Calculations on the reaction MoCl5 → MoCl4* + Cl* at a full inhibitor layer of benzenethiol (bound by PhSH → C6H5* + S* + ½ H2; 2.0 per nm²), less one molecule per cell, on clean Mo(110) (A = 1.54 nm² per cell) with rev-vdW-DF2//r²SCAN+rVV10 (remark: not checked against measurements; other bonds change too) yield a reaction energy (from the separated reactants to the adsorbed products) of -6.66 eV.
Calculations on the reaction Si3H8* → SiH3SiH2* + SiH3* on Si-terminated ZrSi2(021) (axes c < a < b) with harmonic transition-state theory on optB88-vdW//rev-vdW-DF2 (remark: the same calculation in rev-vdW-DF2 missed its lab check on barriers; a pose with a barely broken bond is lower; the saddle is mainly another motion than the bond's breaking) yield a log10 of the forward rate constant in s⁻¹ (200 °C) of 10.3, a log10 of the forward rate constant in s⁻¹ (300 °C) of 10.6 and a log10 of the forward rate constant in s⁻¹ (400 °C) of 10.8.
With HSE06, we obtain for a substitutional osmium impurity at the silicon site in β-Si3N4 (P63/m, No. 176) (total magnetic moment 0 μB for q = -2 and 1 μB for q = -3) (remark: one charge is never the lowest (negative U); the spin is unsure) a transition level above valence band (-2/-3) of 4.10 eV and a transition level below conduction band (-2/-3) of 1.67 eV.
Calculations on Ir-site Mg impurity at the 60° dislocation (b = 1/2⟨110⟩) in Ir (Fm-3m, No. 225) (dislocation with b = 1/2⟨110⟩ lying along ⟨110⟩ in the (111) slip plane, defect–image distance 8.1 Å along the line) with PBEsol yield a distance from Mg to its nearest atom (at the core) of 2.64 Å, a Löwdin charge of Mg (at the core) of 1.15 e, a distance of its best site from the core's centre of 4.2 Å and an excess Voronoi volume of its best site in the clean core of 8.2 %.